First-principles data

With r2SCAN+rVV10, we obtain for Fe6 cluster adsorbed on clean NiAl(110) (lowest flat-lying form) a minimum intra-cluster Fe-Fe bond length of 2.34 angstrom, a shortest bond length to surface Ni of 2.30 angstrom, a cluster charge by Bader (QTAIM) partitioning of -0.28 e, a cluster net spin magnetic moment from Hirshfeld analysis of 19.0 μB and a cluster–support adhesion energy, E_adh (gas-phase cluster fixed in the adsorbed geometry as reference, positive for binding) of 12.74 eV.
With r2SCAN+rVV10, we obtain for Fe_4/ZnO(10-10) (wurtzite, bare surface) (lowest flat-lying form) (remark: the flat form isn't level) a minimum intra-cluster Fe-Fe bond length of 2.33 angstrom, a shortest bond length to surface O of 1.92 angstrom, a cluster charge by Bader (QTAIM) partitioning of 1.48 e, a cluster net spin magnetic moment from Hirshfeld analysis of 14.3 μB and a cluster–support adhesion energy, E_adh (gas-phase cluster fixed in the adsorbed geometry as reference, positive for binding) of 7.22 eV.